{"formula": "amorphous-phase GaF₃", "case": "reaction Ga* + 3 F* + 2 HCOOH(g) → Ga vacancy + GaF(HCOO)2(g) + 2 HF(g) at a top Ga atom (originally bonded to 5 F), cell area 1.39 nm²", "xc": "rev-vdW-DF2//r2SCAN+rVV10", "remark": "r2SCAN+rVV10 missed its lab check on which materials etch; one site of one small amorphous model", "overall energy of reaction per atom etched [eV]": 1.99}
{"formula": "Al(CH₃)₃ on NiAl(110) with mixed Al/Ni termination and an iPr-dad precoverage of 1.2 per nm²", "case": "1.64 nm² cell, iPr-dad: 1,4-diisopropyl-1,4-diazabutadiene", "xc": "RPBE//rev-vdW-DF2", "remark": "the same calculation in rev-vdW-DF2 missed its lab check on clean surfaces; the clean surface's cell may differ in width", "shift in adsorption energy vs. the clean surface (positive if weaker) [eV]": 0.42}
{"formula": "interstitial hydrogen near the interface of a HfO₂ layer on Ga-terminated GaAs(001)", "case": "5.4 Å into the GaAs from interface 2, the lower cation-terminated (001) face of GaAs against HfO2, bonded to 1 As + 1 Ga at charge +1, bonded to 1 Ga at charge -1", "xc": "HSE06", "remark": "one site in one model", "integrated spin density in charge state 0 [μB]": 1, "closest-neighbor bond length of the H atom, to Ga, charge state 0 [Å]": 1.675, "IAO charge of the H atom, charge state 0 [e]": -0.07, "max. Hirshfeld spin per atom (As, q = 0) [μB]": 0.34}
{"formula": "amorphous In-Ga-Zn-O (In:Ga:Zn = 3:1:1)", "case": "In atom (bonded to 4 O and 1 H; to 5 O without the defect; 1.83 Å from the defect) at an O vacancy holding two H (charge 0; as two H on metals; the missing O was bonded to 4 In; nearest metals In at 2.1 Å, In at 2.2 Å, In at 2.4 Å, In at 2.6 Å and In at 3.8 Å)", "xc": "HSE06 on r2SCAN geometries", "remark": "such values missed their lab check, which had only other elements; a learned potential made the glass; the structure isn't a minimum in HSE06", "C_Q (e²qQ/h) of ¹¹⁵In [MHz]": 255}
{"formula": "gaseous IrMeCl", "case": "name: chloro(methyl)iridium", "xc": "G0W0@ωB97X-D3(BJ)//ωB97X-D3(BJ)", "remark": "not checked against measurements; a ground state's spin is unsure", "ionisation energy of occupied level 1, counted from the highest, degenerate levels grouped [eV]": 8.7, "ionisation energy of occupied level 2, counted from the highest, degenerate levels grouped [eV]": 8.8, "ionisation energy of occupied level 3, counted from the highest, degenerate levels grouped [eV]": 9.2, "ionisation energy of occupied level 4, counted from the highest, degenerate levels grouped [eV]": 9.2, "ionisation energy of occupied level 5, counted from the highest, degenerate levels grouped [eV]": 9.2, "ionisation energy of occupied level 6, counted from the highest, degenerate levels grouped [eV]": 9.7}
{"formula": "Si", "case": "substitutional sulfur dopant neighboring a substitutional tellurium dopant, global-minimum configuration found for each charge state", "xc": "HSE06", "formation energy change ΔE_form of the defect in charge state 0 for a -1.5% hydrostatic change in cell volume [meV]": 89, "formation energy change ΔE_form of the defect in charge state 0 for a +1.5% hydrostatic change in cell volume [meV]": -91, "change in defect formation energy at -2% biaxial strain in the (001) plane, most favorable orientation, charge state 0 [meV]": -6, "change in defect formation energy at -1% strain under uniaxial stress along [110] for charge state 0, most favorable orientation [meV]": -11}
{"formula": "reaction Ru(cymene)(chd)* → Ru(cyclo[CH2CHCHCHCHCH])(cymene)* + H* on Ru(10-15)", "case": "chd: 1,3-cyclohexadiene, cymene: p-cymene", "xc": "harmonic transition-state theory on RPBE//rev-vdW-DF2", "remark": "an adsorbate's ring lies on the surface, and has nearly left its metal", "log10 of the forward rate coefficient in s⁻¹ at 200 °C": 11.8, "log10 of the forward rate coefficient in s⁻¹ at 300 °C": 11.9, "log10 of the forward rate coefficient in s⁻¹ at 400 °C": 12.1, "300 °C reverse rate constant per site at unit coverages, log10(k/s⁻¹)": 6.2}
{"formula": "amorphous In-Ga-Zn-O (In:Ga:Zn = 2:3:1)", "case": "H atom (of a hydroxyl; nearest O at 1.001 and 1.66 Å; its O has Zn at 2.18 Å (which has 6 O), In at 2.20 Å (3 O), In at 2.28 Å (6 O)) at interstitial H (charge -1; as a hydroxyl; nearest metals Zn at 2.2 Å, In at 2.4 Å, In at 2.6 Å, In at 2.8 Å and Ga at 3.3 Å)", "xc": "LAK on r2SCAN geometries", "remark": "such values missed their lab check, which had only other elements; a learned potential made the glass; metals trap two of the electrons, and in HSE06 such forms are almost never as stable as charge +1", "²H quadrupole coupling constant C_Q [MHz]": 0.191, "quadrupolar asymmetry": 0.09}
{"formula": "N₂H₄* → 2 NH₂* on Cp-precovered Rh(111) (1.9 Cp/nm²)", "case": "A = 1.57 nm²", "xc": "harmonic transition-state theory on r2SCAN+rVV10//rev-vdW-DF2", "remark": "the same calculation in rev-vdW-DF2 missed its lab check on clean surfaces' barriers; the slab's lower magnetic state isn't used", "log10 of the forward rate coefficient in s⁻¹ at 200 °C": 8.0, "log10 of the forward rate coefficient in s⁻¹ at 300 °C": 8.8, "log10 of the forward rate coefficient in s⁻¹ at 400 °C": 9.3, "300 °C reverse rate constant per site at unit coverages, log10(k/s⁻¹)": -4.0}
{"formula": "amorphous In-Ga oxide (In:Ga = 1:5)", "case": "O atom (neighbours Ga at 1.85 Å (which has 5 O), In at 2.04 Å (6 O), In at 2.24 Å (6 O)), defect-free, quenched sample 2, 1 eV broadening, energy scale calibrated to ZnO's measured peak", "xc": "r2SCAN with half a core hole", "remark": "such values missed their lab check; a learned potential made the glass", "O K-edge onset energy (σ = 0.25 Mb) [eV]": 531.72, "centroid energy of the O K-edge absorption spectrum between 528 and 548 eV [eV]": 538.74, "O K-edge XAS peak position (1st of 3 peaks) [eV]": 534.5, "hν at the 2nd of 3 O K-edge absorption maxima [eV]": 537.8, "O K-edge absorption peak energy (3rd of 3 peaks) [eV]": 539.6}
{"formula": "Sn-O scission by HO₂⁻(aq) (no O-O scission in the anion, SnO₂ modeled as the cluster Sn(OH)₃-OSn(OH)₃)", "case": "plus 3 explicit H2O, etchant conc. 1 M, route beginning with attachment of the incoming group to the metal", "xc": "ωB97M-V/SMD//B3LYP-D4", "remark": "this method missed its lab check; rough, as its top isn't a saddle; the metal has fewer neighbors than in many solids, so may react far more easily than its film; the metal may hold too few waters; ωB97M-V's barriers on metals are below measured ones; forms with a further bridge, which can be much lower, were left out", "gas-phase electronic contribution to ΔG‡ at 25 °C [kJ mol⁻¹]": 53.1, "implicit solvation contribution to the free energy barrier at 25 °C [kJ mol⁻¹]": -6.8, "ΔZPE‡ at 25 °C [kJ mol⁻¹]": -1.8, "thermal enthalpy contribution to ΔG‡ at 25 °C [kJ mol⁻¹]": -0.5, "entropic contribution (−TΔS‡) to the Gibbs free energy of activation at 25 °C [kJ mol⁻¹]": 0.8}
{"formula": "SiH₂ adsorbed on Ru/Si-terminated CsCl-type RuSi(110) precovered with 15.4 F per nm²", "case": "A = 0.97 nm²", "xc": "rev-vdW-DF2", "remark": "the surface itself rearranges; the layer rearranges into a lower form than its reference; the search may have missed a lower arrangement of the layer; may include a further rebuilding of the surface; the layer is metastable", "net QTAIM charge on the adsorbate [e]": 0.57, "adsorption-induced work function change [eV]": -0.20, "highest adsorbate normal-mode frequency (harmonic approximation) [cm^-1]": 2270}
{"formula": "an O vacancy holding one H in amorphous In-Sn oxide (In:Sn = 9:1)", "case": "8 sampled sites that can trap electrons, Fermi level at the conduction band minimum", "xc": "HISS", "remark": "a learned potential made the glass; not checked against measurements", "fraction of sites with thermodynamically stable charge state +1 [%]": 100}
{"formula": "the aqueous conversion of [Te(H2PO4)(OH)3(H2O)] (square pyramidal, singlet, ligand bound by 1 phosphoryl O, protonated at phosphoryl O ×2) to [Te(H2PO4)(OH)3(H2O)2] (octahedral, singlet, ligand bound by 1 phosphoryl O, protonated at phosphoryl O ×2)", "case": "balanced by liquid water; ligand, in any protonation state: phosphate", "xc": "ωB97M-V/SMD//B3LYP-D4 with 12 explicit outer waters and a learned potential's vibrations", "remark": "not checked against measurements; unsure by about 10 kJ/mol", "standard free energy change ΔG° at 25 °C [kJ mol⁻¹]": 1.0}
{"formula": "bare Nb(110) surface", "case": "ordered monolayer of the carboxylic acid C13H26O2 (R-COOH → RCOO* + ½ H2, R = dodecyl)", "xc": "r2SCAN+rVV10 on rev-vdW-DF2 geometries", "remark": "this kind of calculation missed its lab check; at one density or more, a carboxylate has bent over, and binds through its carbon too", "optimal packing density among 3.72, 4.34 and 5.21 (lowest energy per molecule) [molecules/nm²]": 3.72}
{"formula": "amorphous In-Ga-Zn-O (In:Ga:Zn = 10:1:1)", "case": "In atom (bonded to 5 O at 2.05 to 2.30 Å), pristine structure from quench run 6", "xc": "r2SCAN with semicore states", "remark": "such values missed their lab check, which had only other elements; a learned potential made the glass", "C_Q (e²qQ/h) of ¹¹⁵In [MHz]": 368}
{"formula": "gaseous HfOF", "case": "name: fluorooxohafnium", "xc": "G0W0@ωB97X-D3(BJ)//ωB97X-D3(BJ)", "remark": "not checked against measurements", "ionisation energy of occupied level 7, counted from the highest, degenerate levels grouped [eV]": 35.2}
{"formula": "O vacancy near the interface of amorphous SiO₂ on monolayer MoS₂", "case": "within a-SiO₂, 3.5 Å beyond interface 2, first shell of 2 Si", "xc": "HSE06+D3(BJ)", "remark": "one site in one model", "integrated spin density in charge state +2 [μB]": 0.00, "shortest distance between Si atoms on opposite sides of the vacancy, charge state +2 [Å]": 4.84}
{"formula": "TiSi2", "sg": "Cmcm", "case": "Fe migration by the vacancy mechanism, on Ti's site, paired with a vacancy of Ti, axes a < c < b", "xc": "RPBE on r2SCAN geometries", "remark": "not checked against measurements", "solute–vacancy binding energy (positive = attractive) [eV]": 0.07}
{"formula": "H-containing amorphous SiBCN (8 at.% H, simulated as Si₂₈B₂₄N₅₄C₈H₁₀)", "case": "reaction B-N + HBr → B-Br + H-N of one molecule with one B-N bond, at one 1.43 Å bond picked as typical, with the attacked B bonded to 2 N and 1 C, and the leaving N to 2 B and 1 Si at angles of 107° and 120° to the bond, with the molecule beside it, before it reacts", "xc": "r2SCAN+rVV10", "remark": "the glass is a bond-switching model", "Bader effective charge of the B being attacked [e]": 2.12, "Bader charge on the leaving N atom [e]": -2.24, "Bader charge on the Br atom of the molecule [e]": -0.38, "AIM charge on the hydrogen atom being transferred [e]": 0.28}
{"formula": "amorphous In-Ga-Zn-O (In:Ga:Zn = 1:2:1)", "case": "Ga atom (bonded to 4 O; 3.69 Å from the defect) at an O vacancy (charge +2; the missing O was bonded to 1 In and 3 Ga; nearest metals In at 2.0 Å, Ga at 2.3 Å, Ga at 2.3 Å, Ga at 2.6 Å and Ga at 3.4 Å)", "xc": "r2SCAN", "remark": "such values missed their lab check; a learned potential made the glass; includes a lasting rearrangement of the glass", "⁷¹Ga NMR quadrupolar coupling parameter C_Q [MHz]": 12.8, "quadrupolar asymmetry": 0.50}
{"formula": "bare SnO₂(110) in the rutile structure", "case": "ordered monolayer of the amine C4H11N (R-NH2 → RNH2*, R = butyl), 2-molecule cell, 4.66 molecules/nm²", "xc": "BEEF-vdW on rev-vdW-DF2 geometries", "remark": "not checked against measurements; sensitive to the slab's thickness; not every molecule is bonded to the surface", "monolayer formation energy per molecule from the uncoated substrate and the vapor (negative values favorable) [eV]": -1.28}
{"formula": "GaN(101̄0) whose top Ga and N atoms carry one NH₂ and one H respectively, after Cl has displaced 6.1 NH₂ per nm²", "case": "cell area 0.99 nm²", "xc": "r2SCAN+rVV10", "shift of the vacuum level from the unmodified surface, relative to the potential deep in the slab [eV]": 2.35}
{"formula": "CH₃Cl(ads) → CH₃(ads) + Cl(ads) on Al/Cu-terminated θ-CuAl₂(101)", "xc": "harmonic transition-state theory on rev-vdW-DF2", "remark": "this method missed its lab check on barriers", "log10 of the forward rate coefficient in s⁻¹ at 200 °C": 5.9, "log10 of the forward rate coefficient in s⁻¹ at 300 °C": 6.9, "log10 of the forward rate coefficient in s⁻¹ at 400 °C": 7.7, "300 °C reverse rate constant per site at unit coverages, log10(k/s⁻¹)": -8.9, "log10 γ at 300 °C, γ = reaction probability per gas-surface collision": -5.2}